Computed values

1. rhombohedral PbS$_3$Sn$_4$Te$_2$ [R3m, No. 160]: HSE06 computed min. direct gap 0.349 eV
2. orthorhombic titanium tantalum oxide TiTaO$_4$ [Cmmm, No. 65]: LAK magnetization M 0.15 μ_B/atom
3. rhombohedral sodium hexafluorophosphate [R-3, No. 148], point defect $\mathrm{V_{P}}^{0}$, 32-atom simulation cell: PBEsol mean outward relaxation of the nearest neighbours around the defect 0.023 Å, largest atomic shift in the host crystal 0.453 Å
4. monoclinic rhenium germanide ReGe$_2$(100) surface [C2/m, No. 12], 12.0 Å thin film: PBEsol specific surface energy 1.83 J m⁻²
5. rutile germanium(IV) oxide(001) surface, 5.8 Å thin film: revTPSS (remark: doubtful: it includes the strain energy of another functional's geometry) specific surface energy 1.48 J m⁻²
6. monoclinic GeN$_4$Si$_2$ [P2$_1$/m, No. 11], point defect $\mathrm{Sb_{Si}}$ (site 1 of 2), with 25% antimony: PW91 (remark: doubtful: the moment doesn't fit the electron count, so bands are partly filled on this k-mesh) total spin moment per cell 0.750 Bohr magnetons, maximum local spin moment 0.206 Bohr magnetons
7. chalcopyrite copper aluminium disulphide, point defect $\mathrm{Cu_{Al}}^{0}$, 32-atom cell, μ$_i$ = μ$_i$(pure element): PBE (remark: doubtful: it includes the strain energy of another functional's geometry) energy of formation 2.31 eV
8. WMo intermetallic, film, in (001) orientation,, approximately 10 Å thick, {211} in cubic notation: r²SCAN density of states within about 0.2 eV of the Fermi energy 0.624 states/eV per atom